Computed values

Q: What does r²SCAN+rVV10 give for a shorted capacitor of polar (Pca21) Hf0.5Zr0.5O2 (001) between RuAl(110) electrodes (8 cation planes thick, ordered alloy, CsCl-type RuAl strained to fit the film, abrupt single-domain model, polarization counted from cubic fluorite, with 1 O removed for each outermost cation at its top interface, polarized away from the top interface, at the interface that the polarization points away from) (remark: not checked against measurements)?
A: The areal density of Zr(film)–Al(electrode) contacts is 7.6 per nm², the shortest distance from a film zirconium atom to an electrode aluminum atom is 2.95 angstrom, the average length of interfacial contacts between Zr atoms of the film and Al atoms of the electrode is 3.19 angstrom, the areal density of Hf(film)–Al(electrode) contacts is 5.0 per nm², the shortest distance from a film hafnium atom to an electrode aluminum atom is 2.96 angstrom and the average length of interfacial contacts between Hf atoms of the film and Al atoms of the electrode is 3.02 angstrom.